Calculated properties

Crystal & Space group & Theory & Result \\
\hline
triclinic Cr$_3$GaS$_5$ & P1 & DFT (r2SCAN) & electron density-of-states effective mass 3.1 m0; 300 K effective density of conduction-band states N$_C$ 1.4e+20 cm⁻³; gap to the next-higher conduction band in the same spin channel 0.06 eV; energy of the opposite-spin conduction band minimum above the CBM 0.19 eV; m$_h$ 2.0 m0; valence-band density-of-states effective mass 1.2 m0 \\
orthorhombic Ag$_2$LiBrCl$_2$ & Cmc2$_1$ & r²SCAN+rVV10 & electron density-of-states effective mass 0.42 m0; 300 K effective density of conduction-band states N$_C$ 6.7e+18 cm⁻³; CB1–CB2 separation 2.36 eV; m$_h$ 2.8 m0; valence-band density-of-states effective mass 4.2 m0; N$_V$ (300 K) 2.2e+20 cm⁻³ \\
cubic In$_2$CoO$_4$ & Fd$\bar{3}$m & r²SCAN+U & electron density-of-states effective mass 0.27 m0; 300 K effective density of conduction-band states N$_C$ 3.5e+18 cm⁻³; gap to the next-higher conduction band in the same spin channel 1.78 eV; m$_h$ 4.3 m0; valence-band density-of-states effective mass 12 m0; N$_V$ (300 K) 1e+21 cm⁻³ \\
cubic In$_2$ZnSe$_4$ & Fd$\bar{3}$m & r²SCAN+rVV10 & electron density-of-states effective mass 0.078 m0; 300 K effective density of conduction-band states N$_C$ 5.5e+17 cm⁻³; CB1–CB2 separation 0.51 eV; m$_h$ 1.1 m0; valence-band density-of-states effective mass 7.3 m0; N$_V$ (300 K) 5e+20 cm⁻³ \\
monoclinic C$_6$H$_4$Cl$_8$N$_2$P$_4$ & P2$_1$/c & r²SCAN+rVV10 & electron density-of-states effective mass 2.7 m0; 300 K effective density of conduction-band states N$_C$ 1.1e+20 cm⁻³; CB1–CB2 separation 0.00 eV; m$_h$ 1.5 m0; valence-band density-of-states effective mass 2.7 m0; N$_V$ (300 K) 1.1e+20 cm⁻³ \\
rhombohedral AlNb$_3$As$_6$O$_{24}$ & R3 & DFT (r2SCAN) & electron density-of-states effective mass 8.0 m0; 300 K effective density of conduction-band states N$_C$ 5.7e+20 cm⁻³; CB1–CB2 separation 0.01 eV; m$_h$ 14 m0; valence-band density-of-states effective mass 14 m0; N$_V$ (300 K) 1.4e+21 cm⁻³ \\
Tl4PuSe4 & C2/m & r²SCAN+rVV10 & electron density-of-states effective mass 5.6 m0; 300 K effective density of conduction-band states N$_C$ 3.3e+20 cm⁻³; gap to the next-higher conduction band in the same spin channel 0.04 eV; energy of the opposite-spin conduction band minimum above the CBM 1.21 eV; m$_h$ 0.92 m0; valence-band density-of-states effective mass 0.68 m0 \\
orthorhombic RhLuO$_3$ & Pnma & DFT (r2SCAN) & electron density-of-states effective mass 5.0 m0; 300 K effective density of conduction-band states N$_C$ 2.8e+20 cm⁻³; CB1–CB2 separation 0.00 eV; m$_h$ 3.2 m0; valence-band density-of-states effective mass 6.3 m0; N$_V$ (300 K) 4e+20 cm⁻³ \\
Rb2TlGaBr4 & P2/m & r²SCAN+rVV10 & electron density-of-states effective mass 0.50 m0; 300 K effective density of conduction-band states N$_C$ 8.8e+18 cm⁻³; CB1–CB2 separation 0.73 eV; m$_h$ 5.0 m0; valence-band density-of-states effective mass 11 m0; N$_V$ (300 K) 8.9e+20 cm⁻³ \\
Cs3PmAc2Te6 & C2/m & r²SCAN+rVV10 & electron density-of-states effective mass 1.2 m0; 300 K effective density of conduction-band states N$_C$ 3.3e+19 cm⁻³; CB1–CB2 separation 0.26 eV; m$_h$ 0.82 m0; valence-band density-of-states effective mass 1.4 m0; N$_V$ (300 K) 4.3e+19 cm⁻³ \\
monoclinic ZnN$_6$ & P2$_1$/c & r²SCAN+rVV10 & electron density-of-states effective mass 8.4 m0; 300 K effective density of conduction-band states N$_C$ 6.1e+20 cm⁻³; CB1–CB2 separation 0.00 eV; m$_h$ 4.1 m0; valence-band density-of-states effective mass 6.5 m0; N$_V$ (300 K) 4.1e+20 cm⁻³ \\
Na2Tl3InBr6 & C2/m & r²SCAN+rVV10 & electron density-of-states effective mass 0.62 m0; 300 K effective density of conduction-band states N$_C$ 1.2e+19 cm⁻³; CB1–CB2 separation 0.25 eV; m$_h$ 0.51 m0; valence-band density-of-states effective mass 1.0 m0; N$_V$ (300 K) 2.6e+19 cm⁻³ \\
orthorhombic BaAgCs$_2$Br$_5$ & Cmc2$_1$ & r²SCAN+rVV10 & electron density-of-states effective mass 0.41 m0; 300 K effective density of conduction-band states N$_C$ 6.7e+18 cm⁻³; CB1–CB2 separation 0.49 eV; m$_h$ 1.9 m0; valence-band density-of-states effective mass 2.8 m0; N$_V$ (300 K) 1.2e+20 cm⁻³ \\
cubic WO$_2$ & Fm$\bar{3}$m & r²SCAN+U & electron density-of-states effective mass 1.5 m0; 300 K effective density of conduction-band states N$_C$ 4.8e+19 cm⁻³; gap to the next-higher conduction band in the same spin channel 0.00 eV; energy of the opposite-spin conduction band minimum above the CBM 0.34 eV; m$_h$ 1.0 m0; valence-band density-of-states effective mass 2.8 m0 \\
monoclinic C$_{10}$H$_{10}$ClNO & P2$_1$ & r²SCAN+rVV10 & electron density-of-states effective mass 6.2 m0; 300 K effective density of conduction-band states N$_C$ 3.9e+20 cm⁻³; CB1–CB2 separation 0.00 eV; m$_h$ 3.0 m0; valence-band density-of-states effective mass 3.7 m0; N$_V$ (300 K) 1.8e+20 cm⁻³ \\
Hg2GeS & R3m & r²SCAN+rVV10 & electron density-of-states effective mass 0.72 m0; 300 K effective density of conduction-band states N$_C$ 1.5e+19 cm⁻³; CB1–CB2 separation 0.85 eV; m$_h$ 0.42 m0; valence-band density-of-states effective mass 2.0 m0; N$_V$ (300 K) 7.2e+19 cm⁻³ \\
rhombohedral TiP$_2$Se$_6$ & R3 & r²SCAN+rVV10 & electron density-of-states effective mass 7.9 m0; 300 K effective density of conduction-band states N$_C$ 5.6e+20 cm⁻³; CB1–CB2 separation 0.10 eV; m$_h$ 1.6 m0; valence-band density-of-states effective mass 5.1 m0; N$_V$ (300 K) 2.9e+20 cm⁻³ \\
trigonal FrNO$_2$ & P3$_1$21 & DFT (r2SCAN) & electron density-of-states effective mass 11 m0; 300 K effective density of conduction-band states N$_C$ 8.8e+20 cm⁻³; CB1–CB2 separation 0.07 eV; m$_h$ 5.2 m0; valence-band density-of-states effective mass 5.1 m0; N$_V$ (300 K) 2.9e+20 cm⁻³ \\
orthorhombic H$_3$O$_4$N & Pna2$_1$ & r²SCAN+rVV10 & electron density-of-states effective mass 7.7 m0; 300 K effective density of conduction-band states N$_C$ 5.3e+20 cm⁻³; CB1–CB2 separation 0.00 eV; valence-band density-of-states effective mass 45 m0; N$_V$ (300 K) 7.5e+21 cm⁻³; ΔE(VB1–VB2) 0.00 eV \\
triclinic C$_9$H$_{12}$Cl$_2$N$_4$ & P$\bar{1}$ & r²SCAN+rVV10 & electron density-of-states effective mass 9.9 m0; 300 K effective density of conduction-band states N$_C$ 7.8e+20 cm⁻³; CB1–CB2 separation 0.14 eV; m$_h$ 5.1 m0; valence-band density-of-states effective mass 8.6 m0; N$_V$ (300 K) 6.3e+20 cm⁻³ \\
Zr2MoO6 & P-1 & r²SCAN+U & electron density-of-states effective mass 2.8 m0; 300 K effective density of conduction-band states N$_C$ 1.2e+20 cm⁻³; gap to the next-higher conduction band in the same spin channel 1.23 eV; energy of the opposite-spin conduction band minimum above the CBM 0.66 eV; m$_h$ 2.2 m0; valence-band density-of-states effective mass 2.6 m0 \\
anapaite (Ca$_2$Fe(PO$_4$)$_2$·4H$_2$O) & - & r²SCAN+U & electron density-of-states effective mass 19 m0; 300 K effective density of conduction-band states N$_C$ 2e+21 cm⁻³; gap to the next-higher conduction band in the same spin channel 0.02 eV; energy of the opposite-spin conduction band minimum above the CBM 0.33 eV; valence-band density-of-states effective mass 28 m0; N$_V$ (300 K) 3.6e+21 cm⁻³ \\
rhombohedral La$_7$BBr$_{12}$ & R$\bar{3}$ & r²SCAN+rVV10 & electron density-of-states effective mass 1.7 m0; 300 K effective density of conduction-band states N$_C$ 5.8e+19 cm⁻³; gap to the next-higher conduction band in the same spin channel 0.11 eV; m$_h$ 4.4 m0; valence-band density-of-states effective mass 4.0 m0; N$_V$ (300 K) 2e+20 cm⁻³ \\
groatite (NaCaMn$_2$H$_2$P$_3$O$_{12}$) & - & r²SCAN+U & electron density-of-states effective mass 0.49 m0; 300 K effective density of conduction-band states N$_C$ 8.6e+18 cm⁻³; gap to the next-higher conduction band in the same spin channel 0.78 eV; m$_h$ 3.8 m0; valence-band density-of-states effective mass 6.6 m0; N$_V$ (300 K) 4.3e+20 cm⁻³ \\